r2SCAN+rVV10 run on α-cristobalite SiO2(101) surface with 4.9 single silanol groups per nm², band of the O-H stretch of weakly hydrogen-bonded OH bonded to Si (the lower in wavenumber of 2 such; one mode per cell) at the reacting site before the step O-Hf(C5H5)2Cl* + H2O → O-Hf(C5H5)2(OH)* + HCl (earlier: HfCp2Cl2 binds at O-H and loses Cl as HCl), supercell cross-section 1.6 nm² (remark: such values missed their lab check in r2SCAN+rVV10) finished: harmonic wavenumber = 3674 cm-1, harmonic wavenumber with D in place of H = 2677 cm-1